compound	symmetry	system	theory	remark	result
rhombohedral NbMo2CrO6	R3	in the unit cell of VMo2CrO6	r²SCAN	doubtful	mean nearest-neighbour (NN) spacing 1.963 Å; mean distance d_avg of the 6 nearest atoms from the Nb site 2.091 Å
orthorhombic W2VSi2Ge	Cmmm	in the unit cell of Ti2VSi2Ge	r²SCAN	-	mean nearest-neighbour (NN) spacing 2.542 Å; mean distance d_avg of the 12 nearest atoms from the W site 2.772 Å
monoclinic CdGeAsSb	Cc	ε_biax = +2% in the (100) plane, all other strains zero	GGA-PBEsol	-	mean nearest-neighbour (NN) spacing 2.579 Å; distance from germanium to the closest atom in its first coordination shell 2.496 Å; largest Ge–ligand distance in the first coordination shell 2.675 Å
tetragonal ScZrV2Bi2	I4mm	in the unit cell of ScZrV2Sb2	r²SCAN	-	mean nearest-neighbour (NN) spacing 2.814 Å; mean distance d_avg of the 9 nearest atoms from the Bi site 2.839 Å
monoclinic MgTiO3	C2/m	in the unit cell of MgSiO3	r²SCAN	-	mean nearest-neighbour (NN) spacing 1.800 Å; mean distance d_avg of the 4 nearest atoms from the Ti site 1.783 Å
tetragonal Cd5STe4	I-4	[001], [110] shear strain component = +2.25%	HSE	-	mean nearest-neighbour (NN) spacing 2.701 Å; distance from tellurium to the closest atom in its first coordination shell 2.822 Å; largest Te–ligand distance in the first coordination shell 2.858 Å
hexagonal YPdP	P6_3/mmc	ε_biax = +3% in the (0001) plane, all other strains zero	r²SCAN	-	mean nearest-neighbour (NN) spacing 2.680 Å; distance from palladium to the closest atom in its first coordination shell 2.466 Å; largest Pd–ligand distance in the first coordination shell 2.466 Å
cubic Mg3ZnO4	Pm-3m	-4.5% [111] uniaxial strain, lateral dimensions fixed	r²SCAN	-	mean nearest-neighbour (NN) spacing 2.078 Å; distance from zinc to the closest atom in its first coordination shell 2.078 Å; largest Zn–ligand distance in the first coordination shell 2.078 Å
Pd2Tl3	P-3m1	-2.4% biaxial strain in the (10-10) plane, other dimensions held	r²SCAN	-	mean nearest-neighbour (NN) spacing 2.767 Å; distance from palladium to the closest atom in its first coordination shell 2.755 Å; largest Pd–ligand distance in the first coordination shell 3.168 Å
rhombohedral CaReF6	R-3	ε_biax = +2% in the (11-20) plane, all other strains zero	GGA-PBEsol	-	mean nearest-neighbour (NN) spacing 1.995 Å; distance from rhenium to the closest atom in its first coordination shell 1.958 Å; largest Re–ligand distance in the first coordination shell 1.962 Å
monoclinic AgBrCl	P2_1/m	+2% [010] uniaxial strain, lateral dimensions fixed	r²SCAN+D3(BJ)	-	mean nearest-neighbour (NN) spacing 2.526 Å; distance from chlorine to the closest atom in its first coordination shell 2.491 Å; largest Cl–ligand distance in the first coordination shell 2.491 Å
rhombohedral ReB2	R-3m	ε_biax = +1.6% in the (10-10) plane, all other strains zero	r²SCAN	-	mean nearest-neighbour (NN) spacing 1.926 Å; distance from rhenium to the closest atom in its first coordination shell 2.187 Å; largest Re–ligand distance in the first coordination shell 2.529 Å
orthorhombic BaSnO2	Pmmn	in the unit cell of SrSnO2	HSE	-	mean nearest-neighbour (NN) spacing 2.108 Å; mean distance d_avg of the 6 nearest atoms from the Ba site 2.630 Å
monoclinic CdZn3Hg2S5Se	Cm	in the unit cell of MgZn3Hg2S5Se	HSE	-	mean nearest-neighbour (NN) spacing 2.419 Å; mean distance d_avg of the 4 nearest atoms from the Cd site 2.555 Å
rhombohedral In5Al2P4As3	R3m	in the unit cell of Ga5Al2P4As3	r²SCAN	-	mean nearest-neighbour (NN) spacing 2.372 Å; mean distance d_avg of the 4 nearest atoms from the In site 2.436 Å
NaLi3Sr2S4	Cm	on the lattice of NaLi3Sr2Se4	r²SCAN	-	mean nearest-neighbour (NN) spacing 2.703 Å; mean radius of the first coordination shell around the sulfur site 2.857 Å
tetragonal SrTiO3	-	[110], [001] shear strain component = +2.4%	HSE	-	mean nearest-neighbour (NN) spacing 2.092 Å; distance from titanium to the closest atom in its first coordination shell 1.948 Å; largest Ti–ligand distance in the first coordination shell 1.951 Å
cubic BaRaCaSeO6	F-43m	in the unit cell of BaRaCaTeO6	r²SCAN	-	mean nearest-neighbour (NN) spacing 2.133 Å; mean distance d_avg of the 6 nearest atoms from the Se site 1.848 Å
orthorhombic PbGe3	Cmcm	in the unit cell of SnGe3	r²SCAN	-	mean nearest-neighbour (NN) spacing 2.479 Å; mean distance d_avg of the 4 nearest atoms from the Pb site 2.670 Å
trigonal CaLa2Te3	P-3m1	[0001], [1-100] shear strain component = +3.6%	r²SCAN	-	mean nearest-neighbour (NN) spacing 3.135 Å; distance from lanthanum to the closest atom in its first coordination shell 3.151 Å; largest La–ligand distance in the first coordination shell 3.347 Å
orthorhombic Ca2CuO3	Immm	+1.5% [001] uniaxial strain, lateral dimensions fixed	r²SCAN	-	mean nearest-neighbour (NN) spacing 2.067 Å; distance from oxygen to the closest atom in its first coordination shell 1.892 Å; largest O–ligand distance in the first coordination shell 1.959 Å
triclinic Sr4AsP11	P1	in the unit cell of Ba4AsP11	HSE	-	mean nearest-neighbour (NN) spacing 2.438 Å; mean distance d_avg of the 10 nearest atoms from the Sr site 3.418 Å
tetragonal TiVC	P4/nmm	in the unit cell of TiVN	r²SCAN	-	mean nearest-neighbour (NN) spacing 1.982 Å; mean distance d_avg of the 6 nearest atoms from the C site 2.101 Å
tetragonal LaMo2Ga2C	P4/mmm	in the unit cell of LaMo2Si2C	r²SCAN	-	mean nearest-neighbour (NN) spacing 2.318 Å; mean distance d_avg of the 5 nearest atoms from the Ga site 2.575 Å
trigonal YIn2S3	P-3m1	in the unit cell of YSc2S3	GGA-PBEsol	-	mean nearest-neighbour (NN) spacing 2.608 Å; mean distance d_avg of the 6 nearest atoms from the In site 2.627 Å
stannite Cu2HgGeS4	-	ε_biax = +1% in the (110) plane, all other strains zero	r²SCAN	-	mean nearest-neighbour (NN) spacing 2.317 Å; distance from mercury to the closest atom in its first coordination shell 2.581 Å; largest Hg–ligand distance in the first coordination shell 2.586 Å
tetragonal CsNaCdSe2	I-4m2	in the unit cell of CsNaCdS2	r²SCAN	-	mean nearest-neighbour (NN) spacing 2.921 Å; mean distance d_avg of the 4 nearest atoms from the Se site 2.722 Å
hexagonal Ta3C2S	P6_3/mmc	in the unit cell of Ta3B2S	GGA-PBEsol	-	mean nearest-neighbour (NN) spacing 2.297 Å; mean distance d_avg of the 6 nearest atoms from the C site 2.256 Å
tetragonal Te	P4_1	-	rVV10	doubtful	mean nearest-neighbour (NN) spacing 2.892 Å; mean distance d_avg of the 2 nearest atoms from the Te site 2.892 Å
Cu2AlGa3O8	R-3m	-	r²SCAN	-	mean nearest-neighbour (NN) spacing 1.920 Å; a 5.919 Å; length of lattice vector c 13.96 Å; average distance from Al to its 6 nearest neighbors 1.918 Å; average distance from Ga to its 6 nearest neighbors 1.987 Å
hexagonal ZrPt3Si2	P6/mmm	in the unit cell of ZrCo3Si2	GGA-PBEsol	-	mean nearest-neighbour (NN) spacing 2.370 Å; mean distance d_avg of the 8 nearest atoms from the Pt site 2.371 Å
tetragonal NbRuCo2	P4/mmm	[001], [110] shear strain component = +3%	r²SCAN	-	mean nearest-neighbour (NN) spacing 2.590 Å; distance from ruthenium to the closest atom in its first coordination shell 2.590 Å; largest Ru–ligand distance in the first coordination shell 2.646 Å